DFT results

[DFT-PBEsol] hexagonal Ta3AsP2 (space group P-6m2): heat of formation = -0.89 eV/atom
[DFT-r2SCAN] monoclinic ZnC4H4Se2S2 (space group C2) (remark: doubtful): direction-averaged hole mass m_h (harmonic mean) = 3.757 m0